DFT results

| formula | space group | case | theory | remark | result | lab value |
|---|---|---|---|---|---|---|
| rhombohedral ZnPd3Mg4 | R-3m, no. 166 | - | HSE06 | - | density of electronic states g(E) within roughly 0.2 eV on either side of the Fermi level 0.287 states/eV per atom | - |
| tetragonal AgIn4Ni | P4/mmm, no. 123 | +1.5% biaxial strain in the (001) plane | LDA | - | density of electronic states g(E) within roughly 0.2 eV on either side of the Fermi level 0.417 states/eV per atom | - |
| orthorhombic PtMn5 | Pmmm, no. 47 | - | PBEsol | - | density of electronic states g(E) within roughly 0.2 eV on either side of the Fermi level 0.983 states/eV per atom | - |
| monoclinic V2Ti2Si2C | Cm, no. 8 | at 9 GPa | r2SCAN | - | density of electronic states g(E) within roughly 0.2 eV on either side of the Fermi level 0.592 states/eV per atom | - |
| trigonal NiFeS | P-3m1, no. 164 | - | SOGGA | - | density of electronic states g(E) within roughly 0.2 eV on either side of the Fermi level 0.830 states/eV per atom | - |
| tetragonal Au2La3 | P4/mbm, no. 127 | - | HISS | - | density of electronic states g(E) within roughly 0.2 eV on either side of the Fermi level 0.873 states/eV per atom; E − E(I4/mmm) -22.54 meV/atom | - |
| RhLiZnGa | Pm | +0.75% uniaxial strain along [001] | r2SCAN | - | density of electronic states g(E) within roughly 0.2 eV on either side of the Fermi level 0.266 states/eV per atom; elastic strain energy 0.332 meV/atom; tension-positive uniaxial stress 1.045 GPa | - |
| orthorhombic CoCr3 | Cmcm, no. 63 | - | r2SCAN | doubtful | density of electronic states g(E) within roughly 0.2 eV on either side of the Fermi level 0.588 states/eV per atom; near-EF spin polarization 71.82 %; largest local spin magnetic moment μ_spin 2.040 Bohr magnetons | - |
| monoclinic CoSe2 | C2/m, no. 12 | at 6 GPa | PBEsol | - | density of electronic states g(E) within roughly 0.2 eV on either side of the Fermi level 0.304 states/eV per atom | - |
| orthorhombic CuBaSO | Pmmm, no. 47 | -0.75% uniaxial strain along [001] | LDA | - | density of electronic states g(E) within roughly 0.2 eV on either side of the Fermi level 0.409 states/eV per atom; Fermi-surface average of vF 4.378 10⁵ m/s | - |
| NbV2P | Cmcm | -1% biaxial strain in the (001) plane | r2SCAN | - | density of electronic states g(E) within roughly 0.2 eV on either side of the Fermi level 0.531 states/eV per atom; elastic strain energy 3.443 meV/atom; mean in-plane stress (negative in compression) -3.979 GPa | - |
| cubic SnInV6 | Pm-3, no. 200 | - | PBEsol | - | density of electronic states g(E) within roughly 0.2 eV on either side of the Fermi level 1.811 states/eV per atom | - |
| tetragonal LuLaSb2 | P4/mmm, no. 123 | - | HSE06 | - | density of electronic states g(E) within roughly 0.2 eV on either side of the Fermi level 0.074 states/eV per atom | - |
| CoNi2Al3 | P-3m1 | - | HSE06 | - | density of electronic states g(E) within roughly 0.2 eV on either side of the Fermi level 0.493 states/eV per atom; C11 300.4 GPa; C12 145.3 GPa; C13 94.72 GPa; C33 350.9 GPa; C44 2.34 GPa | - |
| Ca2NiN2 | C2/m | +1% uniaxial strain along [010], other dimensions held | vdW-DF3-opt1 | - | density of electronic states g(E) within roughly 0.2 eV on either side of the Fermi level 0.363 states/eV per atom | - |
| cubic Cu3Pt | Pm-3m, no. 221 | +3% uniaxial strain along [110], other dimensions held | rVV10 | - | density of electronic states g(E) within roughly 0.2 eV on either side of the Fermi level 0.452 states/eV per atom; elastic strain energy 8.171 meV/atom; tension-positive uniaxial stress 6.339 GPa | - |
| rhombohedral Cr2Ta5 | R-3m, no. 166 | -0.75% biaxial strain in the (0001) plane | optB86b-vdW | - | density of electronic states g(E) within roughly 0.2 eV on either side of the Fermi level 1.095 states/eV per atom | - |
| B2 YMg | - | - | BLYP | - | density of electronic states g(E) within roughly 0.2 eV on either side of the Fermi level 1.316 states/eV per atom; Fermi-surface average of vF 2.679 10⁵ m/s; isotropic shear modulus μ (Hill approximation) 21.55 GPa; Young's modulus E in the Hill approximation 55.27 GPa; C11 53.71 GPa; C12 36.63 GPa | shear modulus 26.8 GPa (Voigt average from measured stiffnesses), C11 53.3 GPa, C12 36.4 GPa |
| tetragonal ZnCdAu2 | P4/mmm, no. 123 | started as P4/mmm | PBEsol+D3(BJ) | - | density of electronic states g(E) within roughly 0.2 eV on either side of the Fermi level 0.230 states/eV per atom; Fermi-surface average of vF 13.33 10⁵ m/s | - |
| tetragonal NbSrAsO2 | P4/mmm, no. 123 | - | LDA | - | density of electronic states g(E) within roughly 0.2 eV on either side of the Fermi level 0.122 states/eV per atom | - |
| tetragonal GaIn3As3Sb | P4/mmm, no. 123 | - | r2SCAN | - | density of electronic states g(E) within roughly 0.2 eV on either side of the Fermi level 0.505 states/eV per atom | - |
| cubic W | Fd-3m, no. 227 | +2.25% biaxial strain in the (001) plane | LDA | - | density of electronic states g(E) within roughly 0.2 eV on either side of the Fermi level 1.184 states/eV per atom; elastic strain energy 7.320 meV/atom; mean in-plane stress (negative in compression) 3.750 GPa | - |
| TaCo | P4/mmm | - | LDA | - | density of electronic states g(E) within roughly 0.2 eV on either side of the Fermi level 0.996 states/eV per atom; Fermi-surface average of vF 4.418 10⁵ m/s | - |
| GeSe | P63/mmc | - | LDA | - | density of electronic states g(E) within roughly 0.2 eV on either side of the Fermi level 0.151 states/eV per atom; Fermi-surface average of vF 6.109 10⁵ m/s | - |
| Sn5Pb3Si2 | Imm2 | - | r2SCAN | - | density of electronic states g(E) within roughly 0.2 eV on either side of the Fermi level 0.120 states/eV per atom | - |
| orthorhombic AuLa | Pnma, no. 62 | - | WC | - | density of electronic states g(E) within roughly 0.2 eV on either side of the Fermi level 0.807 states/eV per atom | - |
| AgInGa5 | P4/mmm | - | PBEsol | - | density of electronic states g(E) within roughly 0.2 eV on either side of the Fermi level 0.375 states/eV per atom | - |
| ReAu3Cu | C2/c | on the lattice of MnAu3Cu | r2SCAN | - | density of electronic states g(E) within roughly 0.2 eV on either side of the Fermi level 0.461 states/eV per atom; near-EF spin polarization 16.97 %; largest local spin magnetic moment μ_spin 1.892 Bohr magnetons | - |
| 1T-PdSe2 | - | started as octahedral (1T) | BLYP | - | density of electronic states g(E) within roughly 0.2 eV on either side of the Fermi level 0.411 states/eV per atom; Fermi-surface average of vF 5.405 10⁵ m/s | - |
| hexagonal GaAlTi4C2 | P-6m2, no. 187 | - | PBEsol | - | density of electronic states g(E) within roughly 0.2 eV on either side of the Fermi level 0.329 states/eV per atom | - |
| B20 CrSi | - | -1.5% biaxial strain in the (110) plane | vdW-DF2 | doubtful: the average over energy may be far from the value at the Fermi level itself, and can even change the other way | density of electronic states g(E) within roughly 0.2 eV on either side of the Fermi level 1.035 states/eV per atom | - |
| D1a Ni4W | - | +3% biaxial strain in the (110) plane | TPSS | - | density of electronic states g(E) within roughly 0.2 eV on either side of the Fermi level 0.972 states/eV per atom | - |